First-principles data

Task: estimate the DFT-HSE06 result for a vanadium dopant on a B site in BN (F-43m) (in its lowest form at each charge) (remark: not checked against measurements).
Answer: formation energy change ΔE_form at the VBM for defect charge +1 and a -1.5% hydrostatic change in cell volume 389 meV, formation energy change ΔE_form at the VBM for defect charge +1 and a +1.5% hydrostatic change in cell volume -378 meV, E_f(ε) − E_f(0) for charge state q = +1 with E_F at the VBM, biaxial strain ε = -2% in the (001) plane, most favorable orientation 809 meV, E_f(ε) − E_f(0) for charge state q = +1 with E_F at the VBM, biaxial strain ε = +2% in the (001) plane, most favorable orientation -668 meV, ΔE_form (-1% strain, uniaxial stress ∥ [110], q = +1, E_F at VBM, most stable orientation) 227 meV and ΔE_form (+1% strain, uniaxial stress ∥ [110], q = +1, E_F at VBM, most stable orientation) -169 meV

Task: estimate the LAK with a full core hole on r2SCAN geometries result for an O atom (neighbours Ga at 1.86 Å (which has 4 O), Ga at 1.89 Å (5 O), Ga at 2.09 Å (5 O)) in am-Ga2O3 (defect-free, quenched sample 3, 1 eV broadening, energy scale calibrated to ZnO's measured peak) (remark: not checked against measurements; a learned potential made the glass).
Answer: O K-edge XAS peak cross-section (1st of 2 peaks) 1.37 Mb and X-ray absorption cross-section σ at the 2nd of 2 O K-edge peaks 0.89 Mb

Q: What does ωB97M(2)//PBE0-D3(BJ) give for the gas-phase reaction Bi(OiPr)3 → Bi(OH)(OiPr)2 + propene (remark: not checked against measurements)?
A: The reaction enthalpy ΔH_r at T = 298 K is 65.1 kJ mol⁻¹.

Q: What does PBE0-D3(BJ)//ωB97X-D3(BJ) give for dissociative electron attachment to gas-phase HOCO yielding O⁻ and C(OH) (parent molecule: hydroxyformyl radical) (remark: not checked against measurements)?
A: The thermochemical threshold E_th(0 K) is 5.31 eV.

Q: What does ωB97M-V//r2SCAN+rVV10 give for the reaction N-H* + AlEt3 → N-AlEt2* + C2H6 (first ligand exchange) on AlN(10-10) surface with every top-layer Al capped by one NH2 and every top-layer N capped by one H (0.93 nm² cell) (remark: r2SCAN+rVV10 missed its lab check on barriers)?
A: The E_a from the adsorbed state is 1.20 eV, the E_TS − E(separated reactants) is -0.46 eV and the reverse activation barrier measured from the adsorbed final state is 2.20 eV.

Task: estimate the DFT-HSE06 result for CLa3Tl (Pm-3m) (r2SCAN structure).
Answer: Sharvin conductance per unit area through the (001) plane 0.153 ×10¹⁵ S/m², Sharvin conductance per unit area through the (110) plane 0.152 ×10¹⁵ S/m² and Sharvin conductance per unit area through the (111) plane 0.153 ×10¹⁵ S/m²

Task: estimate the r2SCAN-D4//PBE0-D3(BJ) result for the gas-phase reaction MoEt5 → MoHEt4 + C2H4 (remark: not checked against measurements).
Answer: ΔH‡ (298 K), one step 102.0 kJ mol⁻¹

Q: What does r2SCAN-D4//ωB97X-D3(BJ) give for CoI2⁺ formation from gas-phase CoOI2 (e⁻ + CoOI2 → CoI2⁺ + O + 2e⁻) (remark: not checked against measurements; a ground state's spin is unsure; an electronic state is unsure)?
A: The thermochemical threshold E_th(0 K) is 11.34 eV.

Task: estimate the rev-vdW-DF2//r2SCAN+rVV10 result for tBuCOOH adsorbed on α-cristobalite SiO2(101) with 2.4 OSiMe3 and 2.4 OH per nm² (coverage 0.61 per nm², reacted: C6H13O2 (with CH3 from the surface, on Si)) (remark: not checked against measurements; one of several forms of this termination; other products may be lower).
Answer: adsorption energy with surface reaction, referenced to the gas-phase molecule (exothermic negative) -1.25 eV

Task: estimate the transition-state theory on ωB97M-V//r2SCAN+rVV10 result for the reaction Mo(CO)6 → Mo(CO)5* + CO at a full inhibitor layer of ethanol (bound by EtOH + OH* → C2H5O* + H2O; 5.4 per nm²), less one molecule per cell, on amorphous Al2O3 with 7.2 OH/nm² (1.11 nm² cell, gas at 10 Pa) (remark: not checked against measurements; an unconfirmed saddle; one patch of a glass that a learned potential made; the separated products may be too high; the slab has a lower form; with estimated vibrations).
Answer: log10 of the net rate per site in s⁻¹ at 150 °C, ignoring competing reactions -31.3, log10 of the net rate per site in s⁻¹ at 250 °C, ignoring competing reactions -25.4 and log10 of the net rate per site in s⁻¹ at 350 °C, ignoring competing reactions -21.3

Task: estimate the DFT-r2SCAN result for a Ga atom (bonded to 4 O; 2.96 Å from the defect) at interstitial H (charge -1; as a hydroxyl; nearest metals Ga at 2.5 Å, Ga at 2.6 Å, Ga at 2.9 Å, Ga at 3.0 Å and Zn at 3.2 Å) in non-crystalline In–Ga–Zn oxide with [In]:[Ga]:[Zn] = 1:2:1 (remark: such values missed their lab check; a learned potential made the glass; metals trap two of the electrons, and in HSE06 such forms are almost never as stable as charge +1).
Answer: ⁷¹Ga quadrupolar coupling constant C_Q 18.3 MHz and EFG asymmetry parameter η 0.73

Task: estimate the harmonic transition-state theory on RPBE//rev-vdW-DF2 result for the reaction Ti(N(CH3)2)(NH3)* → Ti(N(CH3)2)(NH2)* + H* on N/Ti-terminated TiN(100) (remark: the barrier may be too low, as DFT didn't follow the whole path).
Answer: log10 of the forward rate constant in s⁻¹ at 200 °C 10.0, log10 of the forward rate constant in s⁻¹ at 300 °C 10.5, log10 of the forward rate constant in s⁻¹ at 400 °C 10.8 and log10 k_b (s⁻¹ per site, unit coverages) at 300 °C 4.0

Q: What does harmonic transition-state theory on rev-vdW-DF2 give for the decomposition of chemisorbed or physisorbed AlH2(CH3) to surface-bound AlH(CH3) and H on Al/Sc-terminated Al3Sc(111) (remark: this method missed its lab check on barriers)?
A: The log10 of the forward rate constant in s⁻¹ at 200 °C is 13.0, the log10 of the forward rate constant in s⁻¹ at 300 °C is 13.0, the log10 of the forward rate constant in s⁻¹ at 400 °C is 13.0, the log10 k_b (s⁻¹ per site, unit coverages) at 300 °C is 10.1 and the log10 of the reaction probability per gas-surface collision at 300 °C is 0.0.

Q: What does scalar-relativistic PBE0 give for the Ag + Ta system (two neutral atoms in free space) (lowest electronic state found, relative to the separate atoms) (remark: not checked against measurements; lacks spin-orbit coupling, which matters here)?
A: The interatomic potential energy U(r) at r = 1.1 Å is 151.6 eV, the interatomic potential energy U(r) at r = 1.2 Å is 96.00 eV, the interatomic potential energy U(r) at r = 1.3 Å is 61.11 eV, the interatomic potential energy U(r) at r = 1.4 Å is 39.05 eV, the interatomic potential energy U(r) at r = 1.5 Å is 24.99 eV and the interatomic potential energy U(r) at r = 1.6 Å is 15.93 eV.

Task: estimate the DFT-HSE06 result for interstitial hydrogen near the interface between amorphous SiO2 and the underlying amorphous InGaZnO4 (6.0 Å into the amorphous SiO2 from interface 2, bonded to 1 O at charge +1, bonded to 1 Si at charge -1) (remark: one site in one model; one charge is only metastable; its depth differs with its charge; this method missed its lab check).
Answer: thermodynamic charge-state transition energy (+1/0) measured from the valence band top of amorphous InGaZnO4 6.20 eV, trap depth below the conduction band of amorphous InGaZnO4, +1/0 transition -3.58 eV, thermodynamic charge-state transition energy (+1/0) measured from the valence band top of amorphous SiO2 6.96 eV, trap depth below the conduction band of amorphous SiO2, +1/0 transition 0.51 eV, thermodynamic charge-state transition energy (+1/-1) measured from the valence band top of amorphous InGaZnO4 4.65 eV and trap depth below the conduction band of amorphous InGaZnO4, +1/-1 transition -2.03 eV

Q: What does RPBE//r2SCAN+rVV10 give for the reaction Si2H6(g) → SiH3* + SiH3* (dissociative adsorption) at the two atoms of one dimer (bare As and bare As) on clean GaAs(001)-c(4×4)β (the dimer is the middle one of its block, 1.28 nm² cell) (remark: not checked against measurements; other bonds change too)?
A: The energy of the product relative to the separated reactants is 1.27 eV.

Q: What does r2SCAN+rVV10 give for the HfBr4 adsorption complex on clean Co(0001) (coverage 1.19 per nm², intact) (remark: this method missed its lab check)?
A: The adsorption energy, defined as E(adsorbate/surface) − E(surface) − E(free adsorbate) is -2.90 eV.

Task: estimate the DFT-r2SCAN result for La,Nb-codoped polar orthorhombic ZrO2 (Pca2₁) with 6.25% La and 6.25% Nb on the cation sites ((001) film at +2% biaxial strain, one quasi-random Zr28La2Nb2O64 cell, single domain, axis 1 the long one and 3 along the polarization as counted from fluorite) (remark: not checked against measurements).
Answer: effective thin-film piezoelectric coefficient d33,f (substrate-clamped, along the surface normal) -11.76 pm/V

Q: What does r2SCAN+rVV10 give for the reaction Si-N + HBr → Si-Br + H-N of one molecule with one Si-N bond in Si2N2O in non-crystalline form (at one 1.76 Å bond picked as typical, with the attacked Si bonded to 1 O and 3 N, and the leaving N to 3 Si at angles of 134° and 139° to the bond, before the molecule comes) (remark: a learned potential made the glass)?
A: The atoms-in-molecules (AIM) charge on the Si undergoing attack is 3.11 e and the Bader charge on the leaving N atom is -2.26 e.

Q: What does B2GP-PLYP-D3(BJ)//ωB97X-D3(BJ) give for gaseous SeH(SiH3) (name: hydrido(silyl)selenium) (remark: not checked against measurements; the ion is at best metastable)?
A: The adiabatic electron affinity is -0.34 eV and the anion vertical electron detachment energy (VEDE) is 1.25 eV.

Task: estimate the RPBE//r2SCAN+rVV10 result for the reaction WCl4* → WCl3* + Cl* (further dissociation; following WCl5 → WCl4* + Cl*; the grafted W is bonded to four Ru of the surface) on clean Ru(0001) (1.01 nm² cell) (remark: not checked against measurements; its electronic state is in doubt).
Answer: E_rxn -0.13 eV and best-site reaction energy to the product, among the sites sampled -0.45 eV

Q: What does r2SCAN ΔSCF on r2SCAN+rVV10 geometries give for an F atom (in C4F5; bonded to C; F-C 1.37 Å; one of 3 alike) of reacted hexafluorobutadiene (split into C4F5 (on N) and F (on Si)) on amorphous Si3N4 with 4.3 NH2 and 4.3 NH per nm² (coverage 0.86 per nm²) (remark: its lab check passed, but had no case like this; one small patch, and a learned potential made the glass; the surface is metastable, as it has a lower form; other products may be lower; less sure, as electrons probably drifted into a level that the hole pulls down)?
A: The F 1s binding energy (referenced to the vacuum level of the adsorbate-free surface, calibrated to one measured line) is 690.97 eV.

Task: estimate the DFT-r2SCAN result for the [110]-axis ATGB with a 34.3° tilt angle and (-6 6 5)/(1 -1 -3) boundary planes in CsCl-structure RuAl.
Answer: excess volume per unit interface area 0.37 Å, minimum Al-Al internuclear distance 2.47 Å, min. Al-Ru interatomic distance, d_min 2.31 Å and minimum Ru-Ru internuclear distance 2.36 Å

Task: estimate the r2SCAN+rVV10//rev-vdW-DF2 result for the reaction C2H2* → 2 CH* on Ir(111) precovered with 7.8 CH per nm² (1.03 nm² cell) (remark: not checked against measurements).
Answer: ΔE_rxn (species adsorbed separately) -0.17 eV